* monoclinic HfO2 in P21/c, Lu on Hf's site next to Y on Hf's site: PBE0 (remark: the host may rearrange around Lu_Hf–Y_Hf(+2); the host may rearrange around Y_Hf(+1)) binding energy (positive if they attract) (Lu_Hf(+1) + Y_Hf(+1) → Lu_Hf–Y_Hf(+2)) 1.13 eV